Calculated properties

KNaTa2O6 (Fm-3m), (110) surface by DFT-r2SCAN => surface formation energy 1.34 J/m²
ZrSeS (P-3m1, No. 164), (0001) slab by DFT-r2SCAN => surface formation energy 0.04 J/m²
Cs3La8Ge7Se9 (Cm), (111) surface by DFT-r2SCAN => surface formation energy 0.37 J/m²
BaAuAs (P63/mmc), (11-24) surface by DFT-r2SCAN => surface formation energy 0.62 J/m²
ScZr3O (Pm-3m, No. 221), (1 0 0) slab by DFT-r2SCAN => surface formation energy 1.45 J/m²
hexagonal MgB2, (11-22) slab by r2SCAN+rVV10 => surface formation energy 2.19 J/m²
Mg3In2Sn3As8 (P-42m, No. 111), (1 0 1) slab by r2SCAN+rVV10 => surface formation energy 0.74 J/m²
MgSc8(SH)6Se2S8 (C2, No. 5), (2 0 -1) slab by DFT-r2SCAN => surface formation energy 0.49 J/m²